Calculated properties

At the r2SCAN with HSE06 band edges level, Cr in an interstitial position in baddeleyite-type hafnium dioxide (growth conditions chosen to minimise the dopant's formation energy, Cr chemical potential 0 eV referenced to the element) (remark: a lower state may be missing; an unsure finite-size correction; not checked against measurements) shows a ΔEf(q = +5) with the Fermi energy at the VBM of -7.34 eV, a ΔEf(q = +4) with the Fermi energy at the VBM of -7.17 eV and a ΔEf(q = +3) with the Fermi energy at the VBM of -6.33 eV.
At the DFT-HSE06 level, As replacing Ga in corundum-type gallia (charge state +2) shows a separation between the arsenic atom and each of its 3 nearest oxygen atoms of 1.81 angstrom, an As–O bond-stretching force constant (3 nearest O neighbours) of 10.7 eV/Å², an As–O distance (4th to 6th nearest O atoms) of 1.90 angstrom and a bond-stretching force constant k between As and its 4th through 6th closest O atoms of 4.1 eV/Å².
According to HSE06-D3(BJ)//r2SCAN+rVV10, the reaction O-Hf(MeCp)2(OMe)* + O3 → O-Hf(MeCp)(OMe)(MeCpO3)* (oxidant's insertion; following O-H* + Hf(MeCp)2Me(OMe) → O-Hf(MeCp)2(OMe)* + CH4; the grafted Hf is bonded to one O of the surface) on α-cristobalite SiO2(101) with 4.9 single Si-OH groups per nm² (lateral cell area of 1.63 nm²) (remark: not checked against measurements) has a reactant adsorption energy (negative if bound) of -0.21 eV, an energy of reaction, from isolated reactants to product of -1.04 eV and a reaction energy at the most stable site found, from separated reactants to product of -1.45 eV.
According to scalar-relativistic MP2, the isolated neutral Cl–Pt diatomic system (lowest-energy electronic solution found, vs. two non-interacting atoms) (remark: not checked against measurements; lacks spin-orbit coupling, which matters here) has an E_int at R = 1.6 Å of 3.292 eV, an E_int at R = 1.8 Å of -1.659 eV and an E_int at R = 2 Å of -3.126 eV.
At the rev-vdW-DF2 level, dissociation of adsorbed C2H2 into 2 adsorbed CH on the Si-terminated NiSi2(111) surface (remark: this method missed its lab check; a much lower path may exist) shows an intrinsic activation energy of the surface step, from the adsorbed reactant of 2.08 eV and a transition-state energy referenced to the vapour-phase reactant of 0.17 eV.
At the RPBE level, a single Co adatom on Co(0001) with a 3:1 Co:Ni mixed surface layer (remark: the added element's arrangement is assumed) shows a shortest interatomic distance to Co at the top of the lowest hopping barrier of 2.21 angstrom, a zTS − z_top(clean) for the lowest-barrier hop of 1.74 angstrom, a Bader charge at the transition state for the most favourable hop of 0.09 e and an adatom spin moment magnitude (Hirshfeld) at the lowest-barrier hopping saddle point of 2.21 Bohr magnetons.
At the DD-r2SCAN level, the vacancy-vacancy pair (Va_O–Va_La) in rhombohedral perovskite lanthanum aluminum oxide (most stable configuration of each charge state) (remark: rough, as the host's stress is far from linear; the supercell may bias an open shell's anisotropy; not checked against measurements) shows a rate of change of formation energy with (001) in-plane biaxial tensile strain at charge 0 of 22 meV/%, a lowest slope of formation energy vs. tensile strain among defect orientations, uniaxial stress along [100], charge 0 of -17 meV/% and a dE_f/dε for uniaxial stress ∥ [100] (ε > 0 in tension, q = 0, max. over orientations) of 42 meV/%.
At the LDA on r2SCAN+rVV10 geometries level, a vacancy of N at the 180° domain wall on (10-10) in wurtzite AlN (the zigzag inversion boundary IDB*, charge +3, one defect per 93 Å² of wall) (remark: not checked against measurements; uncorrected for its images' field, which can attract the wall) shows an energy of attraction between the defect and the domain wall (negative if they repel) of 0.543 eV and a magnitude of the energy change of the defect from one domain to the other of 0.000 eV.
According to DFT-r2SCAN, an O atom (bonded to 2 In and 1 Ga; 1.50 Å from the defect) at interstitial H (charge +1; as a hydroxyl; nearest metals Ga at 2.4 Å, In at 2.5 Å, Ga at 2.5 Å, In at 2.5 Å and In at 2.6 Å) in amorphous In-Ga-O with In:Ga = 3:1 (remark: such values missed their lab check; a learned potential made the glass; the structure isn't a minimum in HSE06) has a ¹⁷O quadrupole coupling constant (C_Q) of 3.21 MHz and an EFG asymmetry parameter η of 0.48.
At the CCSD(T)//ωB97X-D3(BJ) level, gaseous WO2H2 (name: dihydridodioxotungsten) (remark: not checked against measurements) shows an IE_v of 11.95 eV, an ionization energy (adiabatic) of 11.84 eV, an EA_v of 1.52 eV, an adiabatic EA of 1.95 eV and a vertical detachment energy of the anion of 2.46 eV.
At the binary-encounter-Bethe (BEB) theory on Hartree-Fock orbitals with an ωB97M-V threshold level, gaseous AlMe2(nBu) (name: butyldimethylaluminium) (remark: not checked against measurements) shows an electron-impact ionisation rate coefficient for Maxwellian electrons at kT = 2 eV of 4.5e-16 m³/s, an electron-impact ionisation rate coefficient for Maxwellian electrons at kT = 3 eV of 3.7e-15 m³/s, an electron-impact ionisation rate coefficient for Maxwellian electrons at kT = 5 eV of 2.5e-14 m³/s and an electron-impact ionisation rate coefficient for Maxwellian electrons at kT = 10 eV of 1.4e-13 m³/s.
According to r2SCAN+rVV10, the reaction H2 → H* + H* (on the surface's metal atoms) on bare (100) face of TiN (slab cell with a surface area of 1.16 nm²) (remark: this method missed its lab check on barriers) has an ETS − EIS, with the adsorbed state as initial state (IS) of 1.18 eV and a TS energy relative to separated reactants of 1.01 eV.